{"compound": "Ru", "space_group": "P63/mmc, #194", "system": "interstitial O paired with W substituting for Ru, separated by 2.81 Å, 3 host atoms adjacent to both, 4 Ru around O, 96-site supercell", "method": "r²SCAN", "remark": "not checked against measurements; the interaction reaches far, so further shells and periodic images may matter", "pair binding energy (positive when binding is favorable) [eV]": -0.102}